With r2SCAN, we obtain for the (21-30) surface of Cu3AuO4 (P-6m2) a surface energy γ of 0.89 J m-2.
With r2SCAN+rVV10, against HSE06's band edges, we obtain for a N atom occupying an O lattice site ($\mathrm{N_{O}}$) in K$_{5}$AgO$_{2}$S (P4/mmm, tetragonal) an energy separation between the deepest defect level and the nearest band edge of 0.84 eV, an E$_{C}$ − E$_{D}$ of 2.09 eV and an acceptor CTL w.r.t. VBM of 2.30 eV.
With r2SCAN, we obtain for La$_{2}$RuAl$_{3}$ intermetallic (P6$_{3}$/mmc, hexagonal) a calculated VBM–CBM gap of 0.00 eV.
Calculations on the (201) surface of Sm5NiBi2 (Pbam) (no spin) with r2SCAN yield a surface energy γ of 0.87 J m-2.
With r2SCAN+rVV10, we obtain for K3Ir9In3Sn8 (P-6m2) an average surface energy of the equilibrium crystal shape of 0.36 J m-2, a Wulff area fraction of the main facet family of 76 %, a flatness of the equilibrium crystal shape of 5.93, an equilibrium crystal shape (ECS) elongation of 1, an equilibrium crystal shape (ECS) sphericity Ψ of 0.57 and an E$_{form}$ (5 nm NP) of -0.077 eV/atom.
With HSE06+D3, we obtain for Cd$_{3}$Zn(SH)SeS$_{2}$Cl (P2$_{1}$/m, monoclinic) a calculated VBM–CBM gap of 2.42 eV.
With G0W0 with spin-orbit coupling, we obtain for Sr$_{2}$HfGeO$_{6}$ (I4/m, tetragonal) a calculated VBM–CBM gap of 7.06 eV.
With r2SCAN, we obtain for Hf$_{3}$Zr$_{4}$TaC$_{4}$N$_{4}$ (R$\bar{3}$m, rhombohedral) a volume of 12.1 A^3/atom.
Calculations on the (0001) face of nickel tin telluride NiSn$_{4}$Te$_{2}$ (P$\bar{3}$m1, trigonal) (spin-paired calculation) with r2SCAN yield an electron work function of 4.95 eV.
Calculations on the (001) face of ReAl$_{2}$ intermetallic (I4/mmm, tetragonal) with r2SCAN yield an electron work function of 3.42 eV.
Calculations on YHfAg$_{6}$ intermetallic (P4mm, tetragonal) with r2SCAN yield a volume of 19.2 A^3/atom.
Calculations on KBeSiH$_{5}$ (C2/m, monoclinic) with GW (G0W0@r2SCAN) yield a calculated VBM–CBM gap of 5.61 eV.
Calculations on the potassium lithium copper telluride K$_{2}$LiCuTe$_{2}$ (P$\bar{4}$m2, tetragonal) with HSE06+D3 yield a calculated minimum direct band gap of 2.36 eV, a calculated band gap with SOC of 2.14 eV, a ρ of 4.30 g/cm³ and an energy relative to the most stable decomposition products of 10 meV atom⁻¹.
Calculations on Mg$_{15}$TeSe$_{2}$S$_{12}$ (Imm2, orthorhombic) with r2SCAN yield a volume of 18.6 A^3/atom.
Calculations on the (100) face of calcium yttrium germanide Ca$_{5}$YGe$_{3}$ (Pnma, orthorhombic) with r2SCAN yield a surface energy γ of 0.79 J m-2.
With r2SCAN, we obtain for CsSc$_{4}$B$_{4}$O$_{2}$N (R3m, rhombohedral) a magnetic moment per atom of 0.00 μB per atom.